Compound  Symmetry  Case  Theory  Remark  Result  experiment
RaTiO3  Pm-3m  fixed RaHfO3 cell  r2SCAN+D3(BJ)-ATM  -  computed smallest direct gap 1.894 eV  -
CoNi3Si8  Pm-3m  -2.25% uniaxial strain along [110]  DFT-PBEsol  -  electron-phonon coupling constant λ 0.167; electrons' mean free path at 300 K 25.93 nm  -
Rb2ZrClI3Br2  Cm  -  DFT-HSE06  -  computed band gap 2.96 eV  -
SnO  Pmn21  -  GW (G₀W₀@r2SCAN)  -  computed band gap 2.26 eV  SnO (P4/nmm): band gap 0.7 eV (indirect, approximate)
Cu5Ge  R32  -  DFT-r2SCAN  -  volume 12.0 Å³/atom  -
SrNiSn2Ge  I4mm  -  WC  -  computed band gap 0.00 eV  -
VTaCO  P-6m2  -  DFT-PBEsol  -  lowest optical phonon at the zone centre (negative if imaginary) 56.74 cm⁻¹  -
In3AlP4  I-42m  -  r2SCAN+D4  -  static dielectric constant 11.6  -
ordered Mg0.25Zn0.75Se  Pmm2  -  DFT-PBEsol  -  volume 23.3 Å³/atom  -
ZnGe2O5  C2/c  -  DFT (LDA)  doubtful: it includes the strain energy of another functional's geometry  formation energy -1.87 eV/atom  -
ZrTiW2N2  Amm2  -  r2SCAN+SOC  -  density of states within about 0.2 eV of the Fermi level 0.613 states/eV per atom  -
CsAgAsCl6  C2  ε_[001] = +1%, uniaxial  DFT-PBEsol  -  volume 32.7 Å³/atom  -
ordered AlAs0.2Sb0.8  R3m  at a pressure of 0.5 GPa  DFT-r2SCAN  without LO-TO splitting  highest zone-center phonon frequency 364 cm-1  -
ordered Ti0.5Zr0.5  Pmma  -  DFT (LDA)  -  computed band gap 0.00 eV  -
Fr4K2IBr5  Cm  -  DFT-r2SCAN  -  mean electron effective mass 0.36 m_e  -
ordered Ge0.25Si0.75  P2/m  ε_biax = -1.5% in the (010) plane  DFT-r2SCAN  -  volume 20.3 Å³/atom  -